First-principles data

PbGe4SiN8 (space group R3m) by PBEsol → electron effective mass m* 0.29 m0
InCuHfSe3 (space group Cmcm) by r2SCAN → electron effective mass m* 0.48 m0
KNaSbH (space group P3m1) by LDA → electron effective mass m* 0.20 m0
KAuSeS (space group Pmc2_1) by TASK → electron effective mass m* 0.76 m0
Mg5ZnTe2SSe3 (space group P1) by PBEsol → electron effective mass m* 0.18 m0
NaAgLiRhH6 (space group F-43m) by r2SCAN → electron effective mass m* 0.86 m0
Br3F (space group Cmc2_1) by rVV10 → electron effective mass m* 0.52 m0
MgAu2S4 (space group I4_1/a) by optPBE-vdW → electron effective mass m* 1.14 m0
LaNiSb (space group F-43m) by WC → electron effective mass m* 0.55 m0
AuGaSe2 (space group P1) by rVV10 (remark: doubtful) → electron effective mass m* 0.36 m0
ordered In0.75Ga0.25Te0.25S0.75 (space group Pm) by r²SCAN+D3(BJ) → electron effective mass m* 0.45 m0
AuCuHgSiS4 (space group I-4) by r2SCAN → electron effective mass m* 0.11 m0
GeSb2Se4 (space group R-3m) by TASK → electron effective mass m* 0.19 m0
PbCd3SeTe3 (space group Pmm2) by r2SCAN → electron effective mass m* 0.27 m0
ordered LiMg0.5Zn0.5H3 (space group R3) by optB88-vdW → electron effective mass m* 0.39 m0
Zn2SnGeN4 (space group I-4) by AK13 → electron effective mass m* 0.16 m0
CsC4N3 (space group P-1) by r2SCAN → electron effective mass m* 4.09 m0
Mg2ZnCdSn2O8 (space group Imm2) by r²SCAN+D3(BJ)-ATM → electron effective mass m* 0.27 m0
AgCd2AlS4 (space group I-42m) by r2SCAN → electron effective mass m* 0.20 m0
ordered Ga0.75Al0.25As0.25Sb0.25P0.5 (space group Pmm2) by HISS+SOC (remark: doubtful) → electron effective mass m* 0.24 m0
Pb7S3Se4 (space group R3m) by HSE06 (remark: doubtful) → electron effective mass m* 0.15 m0
TeSeO6 (space group R32), 2 + 2 superlattice by PBEsol → electron effective mass m* 0.45 m0
ordered Mg0.75Hg0.25O (space group C2/m) by PBEsol → electron effective mass m* 0.25 m0
BeZn3STe3 (space group R3m) by r²SCAN+SOC → electron effective mass m* 0.20 m0
Ba3Ga4O9 (space group R-3m) by SCAN+rVV10 → electron effective mass m* 0.25 m0
LiZnH3 (space group R-3c) by r2SCAN → electron effective mass m* 0.45 m0
KTlH2I4 (space group I422) by LDA (remark: doubtful) → electron effective mass m* 0.31 m0
Al2S2Se (space group Cc) by PBEsol → electron effective mass m* 0.26 m0
Sr3STe2 (space group P-3m1) by LDA → electron effective mass m* 0.34 m0
PbGe3O8 (space group Cmmm) by r2SCAN → electron effective mass m* 0.18 m0
RbLaSSe (space group R3m) by r2SCAN → electron effective mass m* 0.67 m0
potassium metagallate (KGaO2) (space group P6_3/mmc) by AK13 → electron effective mass m* 0.48 m0